First-principles data

* AgHfZn, film with its surfaces parallel to the (112̄0) planes, thickness ~9 Å, Au replacing the outermost Ag atoms: r²SCAN theoretical energy gap 0.00 eV
* triclinic Br₃Cl₃LiRbSn in P1: SevenNet-l3i5+D3(BJ) (machine-learned potential) B0 12 GPa
* HgZn4Se2Te3 in R3m, (11-20) surface, 4.2 Å film: AM05 ionization potential (IP) 5.44 eV
* cubic Mn₄MoV in F4̄3m, neutral missing molybdenum atom (Va_Mo), 24-atom host supercell, chemical potentials taken from the elemental phases: r²SCAN formation enthalpy 3.61 eV
* tetragonal CuPdV₃ in I4mm, neutral copper on the palladium site (Cu_Pd), supercell of 25 atoms: WC N(E) within ~0.4 eV of EF 0.904 states/eV per atom
* hexagonal CuPd₃ in P6₃/mmc, (0001) face, t_film = 8.9 Å: DFT-LDA theoretical energy gap 0.00 eV
* HgZn6Te7 in P1, I substituting for Te (site 1 of 7), 1 in 14: r²SCAN lattice parameter a 4.354 Å, lattice constant b 7.593 Å, lattice parameter c 13.32 Å, average of the 4 shortest interatomic distances from the doping site 2.976 Å, relative change in mean atomic volume 1.855 %
* monoclinic GaInTe₃ in Cc, (0 1 0) face, t_film = 12.8 Å: GGA-PBEsol ionization potential (IP) 5.20 eV
* CaSc4Zn5 in P4/mmm, (110) surface, 9.5 Å film: r²SCAN N(E) within ~0.2 eV of EF 0.897 states/eV per atom
* rhombohedral Ge₃SnTe₄ in R3m, neutral tellurium on the germanium site (Te_Ge), 32-atom host supercell, chemical potentials taken from the elemental phases: HSE (remark: doubtful: it includes the strain energy of another functional's geometry) formation enthalpy 1.20 eV
* MgZn3S2Se2 in P3m1, Al substituting for Zn (site 4 of 6), 1 in 18: r²SCAN lattice parameter a 3.977 Å, lattice parameter c 25.83 Å, average of the 4 shortest interatomic distances from the doping site 2.376 Å, relative change in mean atomic volume 0.898 %
* trigonal CN₃Zr₄ in P3̄m1, (101̄0) face, t_film = 13.8 Å: HSE (remark: doubtful: it includes the strain energy of another functional's geometry) specific surface energy 2.35 J m⁻²
* triclinic Ag₄Hg₂S₇SeSn₂ in P1: r²SCAN mean atomic volume 25.1 Å³/atom
* WIr, (110) film, about 8 Å thick, with Al for the outermost Ir: DFT-LDA N(E) within ~0.2 eV of EF 0.741 states/eV per atom
* rhombohedral AuBa₂ClO₂ in R3̄m, neutral missing barium atom (v_Ba), 42-atom host supercell, chemical potentials taken from the elemental phases: MACE-MPA-0 (machine-learned potential) formation enthalpy 5.56 eV
* tetragonal AgLaY₄ in P4/mmm, palladium dopant on a silver site (Pd_Ag), 1/4 substitution: r²SCAN lattice parameter a 3.665 Å, lattice parameter c 13.65 Å, average of the 8 shortest interatomic distances from the doping site 3.070 Å, relative change in mean atomic volume -1.241 %